First-principles data

r²SCAN gives monoclinic In2GaAlS6 in C2/c an average volume per atom of 23.1 A^3/atom.
r²SCAN+rVV10 gives trigonal CsPbScCl6 in P312 an average volume per atom of 35.3 A^3/atom.
r²SCAN predicts that RbRu2(P2O7)2 in P-1 has an average volume per atom of 12.7 A^3/atom.
r²SCAN+rVV10 gives orthorhombic Ge3TeSe2 in Cmc21 an average volume per atom of 30.7 A^3/atom.
r²SCAN+rVV10 gives monoclinic RbSrVSe4 in P21/m an average volume per atom of 30.2 A^3/atom.
r²SCAN+rVV10 gives tetragonal AgPuSe2 in P-421m an average volume per atom of 25.4 A^3/atom.
r²SCAN gives CaPd6As4 in P-6m2 an average volume per atom of 16.9 A^3/atom.
r²SCAN+U gives Fr3UF7 in Cm an average volume per atom of 25.1 A^3/atom.
r²SCAN+U+rVV10 predicts that KNiIrCl6 in P312 has an average volume per atom of 25.1 A^3/atom.
r²SCAN+U predicts that monoclinic BaWF5 in C2/c has an average volume per atom of 19.7 A^3/atom.
r²SCAN predicts that rhombohedral YCoRh2Ga4 in R-3m has an average volume per atom of 15.9 A^3/atom.
r²SCAN gives orthorhombic LiYb2F7 in Cmm2 an average volume per atom of 16.0 A^3/atom.